First-principles data

Task: estimate the r²SCAN+U+rVV10 result for orthorhombic Ti2I2BrCl [Pmn21, no. 31].
Answer: electron effective mass along the a axis 7.0 m_0 and electron m* (∥ b) 7.4 m_0

Task: estimate the r²SCAN+rVV10 result for tetragonal Tl5Se2I [I4/mcm, no. 140].
Answer: mn* parallel to the (001) plane 0.33 m_0 and effective electron mass in the c direction 0.34 m_0

Task: estimate the DFT (r2SCAN) result for orthorhombic Y3InS6 [Cmc21, no. 36].
Answer: effective electron mass in the c direction 0.66 m_0, electron m* (∥ b) 1.1 m_0 and electron effective mass along the a axis 2.1 m_0

Q: What does r²SCAN+U give for double perovskite La2NiIrO6?
A: The electron m* at 14° relative to the a–b plane normal is 1.5 m_0, the me* (14° from [100]) is 4.0 m_0 and the electron m* (∥ b) is 6.6 m_0.

Q: What does r²SCAN+U+rVV10 give for VBrCl2 [P-1]?
A: The effective mass of electrons at an angle of 16° to [011] is 40 m_0.

Task: estimate the DFT (r2SCAN) result for monoclinic Al2Ge2O7 [P21/c, no. 14].
Answer: effective electron mass along a* 0.36 m_0, electron m* (∥ b) 0.41 m_0 and effective electron mass in the c direction 0.44 m_0

Q: What does r²SCAN+rVV10 give for YInGa2Br6 [R3]?
A: The mn* parallel to the (001) plane is 2.4 m_0 and the effective electron mass in the c direction is 1.5 m_0.

Task: estimate the r²SCAN+U+rVV10 result for trigonal Cr3SeI6Br [P3m1, no. 156].
Answer: mn* parallel to the (001) plane 0.68 m_0 and effective electron mass in the c direction 1.6 m_0

Task: estimate the r²SCAN+rVV10 result for monoclinic K2PoCl8 [C2/m, no. 12].
Answer: conduction-band effective mass 16° off the bc-plane normal 2.8 m_0

Task: estimate the r²SCAN+rVV10 result for C11H10O4 [P-1].
Answer: me* (4° from [100]) 5.3 m_0 and electron effective mass at 6° from the c axis 40 m_0

Q: What does r²SCAN+rVV10 give for rhombohedral K8OBr3Cl3 [R-3m, no. 166]?
A: The mn* parallel to the (001) plane is 0.56 m_0 and the effective electron mass in the c direction is 0.59 m_0.

Task: estimate the DFT (r2SCAN) result for trigonal K3Li2PbF9 [P-3m1, no. 164].
Answer: mn* parallel to the (001) plane 1.1 m_0 and effective electron mass in the c direction 2.2 m_0